Calculated properties

Formula & Case & Functional & Remark & Effective correlation energy U (charge 0) [eV] & Effective correlation energy U (charge -1) [eV] \\
\hline
interstitial carbon close to the interface of nitridated SiO2 on the polar faces of 4H-SiC & 5.6 Å into the amorphous SiO2 from interface 2, the C face, (000-1), of 4H-SiC against nitrided SiO2, bonded to 2 O + 1 Si at charge +2, bonded to 1 O + 2 Si at charge -2 & HISS & one site in one model; includes a wider rearrangement of the stack; its rebonding leaves an atom further out short of a bond; involves a charge that breaks a bond of the interface's own; the defect moves or rebonds away from this site; not converged with the cell's size; the same calculation in HSE06 missed its lab check & 1.79 & 0.36 \\